DFT results

Calculations on monoclinic InGa₃Al₂N₆ in No. 8 (+2% uniaxial strain along [010]) with rSCAN yield a conduction-band effective mass of 0.21 mₑ. Calculations on monoclinic Cd₄SeTe₃ in No. 8 (-1.2% biaxial strain in the (100) plane) with PBE yield a conduction-band effective mass of 0.05 mₑ. Calculations on monoclinic In₄GaP₄As in No. 8 (+2% biaxial strain in the (001) plane, other dimensions held) with PBEsol (remark: doubtful: the gap is so narrow that the bands may be inverted) yield a conduction-band effective mass of 0.02 mₑ. With r2SCAN, we obtain for rhombohedral Ag₂HCl in No. 166 a conduction-band effective mass of 0.16 mₑ. With r²SCAN+rVV10, we obtain for rhombohedral cadmium metastannate in No. 155 a conduction-band effective mass of 0.18 mₑ. With PBEsol, we obtain for monoclinic InAl₃O₆ in No. 8 (-2.25% biaxial strain in the (100) plane, other dimensions held) a conduction-band effective mass of 0.35 mₑ. Calculations on triclinic Li₂CuW₂O₈ in No. 2 (+1.5% uniaxial strain along [100]) with PBE yield a conduction-band effective mass of 1.25 mₑ. Calculations on Sr2TiSnO6 in I4/m with mBJ yield a conduction-band effective mass of 0.59 mₑ.